{"compound": "AgSbF4", "space_group": "P4/mmm, #123", "method": "PBEsol+D4", "average electron effective mass [mₑ]": 0.48}
{"compound": "Sc2ZrN3", "space_group": "P-3m1", "method": "PET-OMat-S (machine-learned potential)", "wavenumber of the lowest-lying optical phonon at the Brillouin zone centre (negative if imaginary) [cm^-1]": 157.2}